Q: What does r²SCAN give for a two-dimensional structure of BiSbSe3 [R3m, #160] (thickness 1 layer) (remark: doubtful)?
A: The EA is 4.83 eV.

Q: What does PBE give for the (010) surface of In3Al2PAs4 [Cm] (4.2 Å film)?
A: The average nearest-neighbour interatomic distance is 2.458 Å, the extent of the slab's atomic coordinates along the surface normal is 2.808 Å and the min. internuclear distance is 2.348 Å.

Task: estimate the optB88-vdW result for a two-dimensional structure of La2PI2 [P-3m1, #164] (thickness 1 layer).
Answer: work function Φ 4.55 eV

Task: estimate the vdW-DF-C09 result for TiNbO4 [Cmmm].
Answer: cell volume per atom 11.1 Å³ per atom

Q: What does r²SCAN give for Ga on the Si site (site 4 of 6) in ordered Sn0.25Ge0.375Si0.375 [P1, #1] (1/12 substitution) (remark: doubtful: it includes the strain energy of another functional's geometry)?
A: The substitution energy is -0.10 eV.

Task: estimate the PBEsol result for Hg substituting for Cd in LiCdC12 [P6/mmm] (1 in 4).
Answer: substitution energy -0.56 eV

Q: What does r2SCAN+rVV10 give for the WC-type NbN(11-20) surface (5.8 Å slab)?
A: The E_surf is 3.46 J/m².

Q: What does PET-MAD-S 1.6 (machine-learned potential) give for Pd2AuCu3Sn6 [R3, #146]?
A: The modulus of rigidity (Hill average) is 24.53 GPa, the Young's modulus (Voigt–Reuss–Hill average) is 67.32 GPa, the C11 is 111.0 GPa, the C12 is 89.88 GPa, the C13 is 59.14 GPa and the C33 is 150.8 GPa.